We ran r2SCAN ΔSCF on amorphous In-Ga-Zn oxide (In:Ga:Zn = 1:1:2) (defect-free) (remark: such values missed their lab check; a learned potential made the glass) and found that its change in the mean binding-energy difference O 1s less Ga 2p (relative to crystalline β-Ga2O3, mean over 6 quenched samples) is -0.23 eV, its change in the mean binding-energy difference O 1s less Ga 2p (relative to crystalline β-Ga2O3, lowest of 6 quenched samples) is -0.34 eV, its change in the mean binding-energy difference O 1s less Ga 2p (relative to crystalline β-Ga2O3, highest of 6 quenched samples) is -0.09 eV, its 1-standard-deviation spread of the change in the mean oxygen 1s minus gallium 2p binding energy difference over 6 quenched samples is 0.08 eV, its change in the mean binding-energy difference O 1s less In 3d (relative to crystalline In2O3, mean over 6 quenched samples) is 0.15 eV and its change in the mean binding-energy difference O 1s less In 3d (relative to crystalline In2O3, lowest of 6 quenched samples) is 0.10 eV.